Simulation summary

With r²SCAN+U, we obtain for RbK2UCl6 (space group R3) a volume of 36 Å³/atom.